Calculated properties

When Zr2ScYAs4 (P2/m) is calculated with r2SCAN, the real part of the dielectric constant at a wavelength of 633 nm is 6.7 and the imaginary permittivity ε″ at 633 nm is 8.9.
When Th2LiK3O6 (C2/m) is calculated with r2SCAN, the mean Bader effective charge Q_B of K is 0.82 e, the mean Bader effective charge Q_B of Li is 0.92 e, the mean Bader effective charge Q_B of Th is 2.63 e and the mean Bader effective charge Q_B of O is -1.44 e.
We ran r²SCAN+U+rVV10 on Np2CrCl8 (C2/m) and found that its net magnetic moment μ is 0.36 μB/atom.
We ran r²SCAN shifted to the HSE06 gap on CdRb2O2 (Pbcn) and found that its real part of the refractive index for E ∥ a at 589 nm is 1.86, its refractive index n_b at 589 nm is 1.90 and its c-axis refractive index at 589 nm is 1.98.
We ran r2SCAN on Ba2CdWO6 (C2/m) and found that its m_e*[010] is 1.9 m_0, its effective mass m_n* for electrons 9° away from the c axis is 2.0 m_0 and its electron effective mass at 9° from the normal to the bc plane is 2.2 m_0.
When ScZr2TiO (P4/mmm) is calculated with r2SCAN, the real part of the dielectric constant at a wavelength of 633 nm is -1.6 and the imaginary permittivity ε″ at 633 nm is 20.
When AgGdO2 (P6_3/mmc) is calculated with r2SCAN, the in-plane (ab) hole effective mass is 2.6 m_0 and the hole effective mass along the c axis is 7.0 m_0.
We ran r2SCAN on TaRh2Zn (Fm-3m) and found that its density of states at the Fermi level with spin-orbit coupling is 0.74 per eV per atom and its cohesive energy E_c including the spin-orbit interaction is 5.48 eV atom⁻¹.
We ran r2SCAN on In2CuMg6 (P-62m) and found that its 3d orbital population per Cu atom (occupied states) is 9.9, its Cu 3d-band center vs. E_F (occupied states) is -3.37 eV, its 5s orbital population per In atom (occupied states) is 1.6, its In 5s-band center vs. E_F (occupied states) is -5.63 eV, its 5p orbital population per In atom (occupied states) is 3.4 and its In 5p-band center vs. E_F (occupied states) is -2.56 eV.
When MoSnSr2O6 (P2_1/c) is calculated with r2SCAN, the spin splitting between the valence band edges is 2.90 eV and the fully spin-polarised energy range at the bottom of the conduction band is 0.86 eV.
We ran r2SCAN on Zn2Cu3Sr (Cmcm) and found that its d_NN(Cu–Cu) is 2.50 angstrom, its nearest-neighbour Cu–Zn distance is 2.50 angstrom and its nearest-neighbour Sr–Cu distance is 3.12 angstrom.
We ran r2SCAN on Ni15NbSi4 (P4/mmm) and found that its real part of the dielectric constant at a wavelength of 633 nm is -9.0 and its imaginary permittivity ε″ at 633 nm is 33.